DFT results

SrNi$_2$Sb$_2$ (I4/mmm), after r2SCAN structural relaxation by PBEsol + Boltzmann transport with a constant relaxation time (remark: the same calculation in r2SCAN missed its lab check on Hall coefficients for a constant mean free path) => ordinary weak-field Hall coefficient at 295 K (negative if electron-like) (field along a) 2.58 ×10⁻¹⁰ m³/C, ordinary weak-field Hall coefficient at 295 K (negative if electron-like) (field along c) -0.418 ×10⁻¹⁰ m³/C, ordinary weak-field Hall coefficient at 295 K (negative if electron-like) (averaged over directions) 1.58 ×10⁻¹⁰ m³/C
A15 Nb3Os (Pm-3n), r2SCAN structure by PBEsol + Boltzmann transport with a constant mean free path (remark: the same calculation in r2SCAN missed its lab check) => ordinary weak-field Hall coefficient at 295 K (negative if electron-like) 0.601 ×10⁻¹⁰ m³/C
Ca$_3$Ni$_7$B$_2$ (R$\bar{3}$m), after r2SCAN structural relaxation by LAK + Boltzmann transport with a constant relaxation time (remark: the same calculation in r2SCAN missed its lab check on Hall coefficients for a constant mean free path; so anisotropic that a polycrystal's value can lie far from the mean) => ordinary weak-field Hall coefficient at 295 K (negative if electron-like) (field along a) -13.9 ×10⁻¹⁰ m³/C, ordinary weak-field Hall coefficient at 295 K (negative if electron-like) (field along c) 1.93 ×10⁻¹⁰ m³/C, ordinary weak-field Hall coefficient at 295 K (negative if electron-like) (averaged over directions) -8.60 ×10⁻¹⁰ m³/C
B11 ZrAg (P4/nmm), r2SCAN structure by HSE06 + Boltzmann transport with a constant relaxation time (remark: the same calculation in r2SCAN missed its lab check on Hall coefficients for a constant mean free path; a component's sign depends on the scattering that is assumed) => ordinary weak-field Hall coefficient at 295 K (negative if electron-like) (field along a) 0.377 ×10⁻¹⁰ m³/C, ordinary weak-field Hall coefficient at 295 K (negative if electron-like) (field along c) 1.10 ×10⁻¹⁰ m³/C, ordinary weak-field Hall coefficient at 295 K (negative if electron-like) (averaged over directions) 0.618 ×10⁻¹⁰ m³/C
Y$_3$Ge$_4$ (Cmcm), r²SCAN geometry, a < b < c setting by PBEsol + Boltzmann transport with a constant relaxation time (remark: the same calculation in r2SCAN missed its lab check on Hall coefficients for a constant mean free path) => ordinary weak-field Hall coefficient at 295 K (negative if electron-like) (field along a) 6.45 ×10⁻¹⁰ m³/C, ordinary weak-field Hall coefficient at 295 K (negative if electron-like) (field along b) 10.8 ×10⁻¹⁰ m³/C, ordinary weak-field Hall coefficient at 295 K (negative if electron-like) (field along c) 10.0 ×10⁻¹⁰ m³/C, ordinary weak-field Hall coefficient at 295 K (negative if electron-like) (averaged over directions) 9.07 ×10⁻¹⁰ m³/C
PdGa (P213), r2SCAN structure by r2SCAN + SOC + Boltzmann transport with a constant mean free path (remark: the same calculation in r2SCAN missed its lab check) => ordinary weak-field Hall coefficient at 295 K (negative if electron-like) 6.14 ×10⁻¹⁰ m³/C
V2GeC (P63/mmc), r2SCAN structure by PBEsol + Boltzmann transport with a constant relaxation time (remark: the same calculation in r2SCAN missed its lab check on Hall coefficients for a constant mean free path; the mean Hall coefficient's sign depends on the scattering that is assumed) => ordinary weak-field Hall coefficient at 295 K (negative if electron-like) (field along a) -1.21 ×10⁻¹⁰ m³/C, ordinary weak-field Hall coefficient at 295 K (negative if electron-like) (field along c) -0.221 ×10⁻¹⁰ m³/C, ordinary weak-field Hall coefficient at 295 K (negative if electron-like) (averaged over directions) -0.883 ×10⁻¹⁰ m³/C
Zr$_2$Al (I4/mcm), after r2SCAN structural relaxation by PBEsol + Boltzmann transport with a constant relaxation time (remark: the same calculation in r2SCAN missed its lab check on Hall coefficients for a constant mean free path) => ordinary weak-field Hall coefficient at 295 K (negative if electron-like) (field along a) 1.47 ×10⁻¹⁰ m³/C, ordinary weak-field Hall coefficient at 295 K (negative if electron-like) (field along c) 3.51 ×10⁻¹⁰ m³/C, ordinary weak-field Hall coefficient at 295 K (negative if electron-like) (averaged over directions) 2.15 ×10⁻¹⁰ m³/C